| Crystal | Space group | Theory | Formation energy [eV per atom] |
|---|---|---|---|
| HfZr3Pt4Ge4 | P-43m, cubic | PBEsol | -1.02 |